Simulation summary

PET-OMat-S (machine-learned potential) predicts that Zr₃Si₃N₈ (#146) has an incompressibility of 146 GPa. GGA-PBE predicts that MoPb2 (P6222) has an incompressibility of 89 GPa. GGA-PBE gives C15 CaAl2 (Fd-3m) an incompressibility of 56 GPa. Experimentally, it has a bulk modulus of 47 GPa. MACE-MPA-0 (machine-learned potential) gives ordered Si₀.₅Ge₀.₅S₂ (#4) an incompressibility of 25 GPa.